## tetragonal Ag₃H₂F in I4/mmm
vdW-DF results
V/N: 14 Å^3/atom

## BaAg2Si2 in I4/mmm, -2% biaxial strain in the (110) plane
r2SCAN results
V/N: 21 Å^3/atom

## cubic NbCo₃S₄ in P4̄3m
r2SCAN results
remark: not the ground state; doubtful: the cells may be in different spin or electronic states, so their differences needn't come from the stated change
V/N: 19 Å^3/atom

## monoclinic NaLi₃Be₂Te₄ in Cm
optPBE-vdW results
V/N: 24 Å^3/atom